Computed values

- ErCu₃S₃ [R3̄]: the study of doping limits (r2SCAN, against HSE06's band edges) EC − EF at the n-type doping limit 1.487 eV, p-type doping limit above the VBM -0.12 eV
- zircon-type cerium(IV) orthosilicate: the study of doping limits (r2SCAN, against HSE06's band edges) EC − EF at the n-type doping limit -1.11 eV, p-type doping limit above the VBM 1.23 eV
- Sm₃SiS₆Cl [P2₁]: the study of doping limits (r2SCAN, against HSE06's band edges) EC − EF at the n-type doping limit 1.05 eV, p-type doping limit above the VBM 0.96 eV
- Bi₂MgSnO₆ [R3]: the study of doping limits (r2SCAN, against HSE06's band edges) EC − EF at the n-type doping limit 1.84 eV, p-type doping limit above the VBM 1.37 eV
- Cu₂AlBS₄ [I4̄]: the study of doping limits (r2SCAN+rVV10, against HSE06's band edges) EC − EF at the n-type doping limit 1.46 eV, p-type doping limit above the VBM -0.27 eV, higher of the two doping limits, each measured into the gap from its band edge 1.46 eV
- MgZn₂O₃ [Cmc2₁]: the study of doping limits (r2SCAN, against HSE06's band edges) EC − EF at the n-type doping limit -1.27 eV, p-type doping limit above the VBM 0.14 eV
- CuZn₂InSe₄ [I4̄2m]: the study of doping limits (r2SCAN, against HSE06's band edges) EC − EF at the n-type doping limit 0.17 eV, p-type doping limit above the VBM 0.30 eV
- CaLu₂S₄ [Pnma]: the study of doping limits (r2SCAN, against HSE06's band edges) EC − EF at the n-type doping limit -0.64 eV, p-type doping limit above the VBM 0.76 eV, lower of the n-type and p-type doping limits -0.64 eV
- Ag2HgSnSe2S2 [C2]: the study of doping limits (r2SCAN+rVV10, against HSE06's band edges) EC − EF at the n-type doping limit -0.037 eV, p-type doping limit above the VBM 0.29 eV
- Ge₂Sb₂Se₅ [P3̄m1]: the study of doping limits (r2SCAN+rVV10, against HSE06's band edges) EC − EF at the n-type doping limit 0.53 eV, p-type doping limit above the VBM 0.03 eV
- defect chalcopyrite cadmium selenogallate [I4̄]: the study of doping limits (r2SCAN+rVV10, against HSE06's band edges) EC − EF at the n-type doping limit 0.22 eV, p-type doping limit above the VBM 0.61 eV
- Rb₂Hg₃Se₄ [Ibam]: the study of doping limits (r2SCAN+rVV10, against HSE06's band edges) EC − EF at the n-type doping limit 0.30 eV
- Sr₃Al₂N₄ [Pnna]: the study of doping limits (r2SCAN, against HSE06's band edges) EC − EF at the n-type doping limit -0.03 eV, p-type doping limit above the VBM 0.51 eV
- Sb₂AsS₂ [C2/m]: the study of doping limits (r2SCAN+rVV10, against HSE06's band edges) EC − EF at the n-type doping limit 0.054 eV
- chalcopyrite copper aluminium disulphide: the study of doping limits (r2SCAN, against HSE06's band edges) EC − EF at the n-type doping limit 1.47 eV, p-type doping limit above the VBM -0.28 eV, higher of the two doping limits, each measured into the gap from its band edge 1.47 eV
- palladium(II) selenate [C2/c]: the study of doping limits (r2SCAN+rVV10, against HSE06's band edges) EC − EF at the n-type doping limit 1.08 eV
- Ba2GeP2 [P21/c]: the study of doping limits (r2SCAN+rVV10, against HSE06's band edges) EC − EF at the n-type doping limit -0.54 eV, p-type doping limit above the VBM -0.17 eV
- ZnGa₂GeN₄ [I4̄2m]: the study of doping limits (r2SCAN, against HSE06's band edges) EC − EF at the n-type doping limit 0.28 eV, p-type doping limit above the VBM 1.76 eV, higher of the two doping limits, each measured into the gap from its band edge 1.76 eV
- Ge(TeO₃)₂ [P2₁/c]: the study of doping limits (r2SCAN, against HSE06's band edges) EC − EF at the n-type doping limit 1.10 eV, p-type doping limit above the VBM 1.84 eV
- KPrMo2O8 [C2/c]: the study of doping limits (r2SCAN, against HSE06's band edges) EC − EF at the n-type doping limit 0.16 eV, p-type doping limit above the VBM 1.84 eV
- wurtzite-stannite Cu₂HgSiS₄: the study of doping limits (r2SCAN, against HSE06's band edges) EC − EF at the n-type doping limit 0.68 eV, p-type doping limit above the VBM 0.18 eV
- CaCN2 [R-3m]: the study of doping limits (r2SCAN+rVV10, against HSE06's band edges) EC − EF at the n-type doping limit -0.01 eV, p-type doping limit above the VBM 0.83 eV
- Li₂HfTeO₆ [R3]: the study of doping limits (r2SCAN, against HSE06's band edges) EC − EF at the n-type doping limit 1.57 eV
- Sc₃InS₆ [R3]: the study of doping limits (r2SCAN, against HSE06's band edges) EC − EF at the n-type doping limit 0.102 eV, p-type doping limit above the VBM 0.70 eV